First-principles data

Cd₃Sn₂Te₅ (space group No. 12) / PET-OMAD-S (machine-learned potential) / bulk modulus: 50 GPa